First-principles data

Ga2TeSe (P3m1) by PET-OMat-S+D3(BJ) (machine-learned potential) => bulk modulus 29 GPa